| crystal | case | functional | remark | unrelaxed trap level (0 → +1, initial-state geometry) above the valence band top of amorphous Si3N4 [eV] | E_rel (q: 0 → +1, after the vertical transition) [eV] | configuration coordinate displacement ΔQ for the +1/0 transition [amu^½ Å] |
|---|---|---|---|---|---|---|
| an N vacancy near the interface of SiO2 on Si3N4 | 4.6 Å into the amorphous Si3N4 from interface 1, at a site bonded to 3 Si | HSE06 | one site in one model; not converged with the cell's size; this method missed its lab check; includes rebonding | 1.08 | 1.77 | 13.5 |